Simulation summary

formula  system  theory  remark  intrinsic coercive field for forward switching, from the steepest slope of the energy path [MV/cm]  E_c,int from the path's maximum slope, backward direction [MV/cm]
polar orthorhombic Hf₀.₅Zr₀.₅O₂ with Ti substituting for 6.25% of the cations  film orientation (111), biaxial strain +2%, one Hf₁₅Zr₁₅Ti₂O₆₄ SQS, switching path: uniform, via tetragonal  DFT (r2SCAN)  the same calculation in r2SCAN+rVV10 missed its lab check; real films switch at far lower fields  9.8  8.8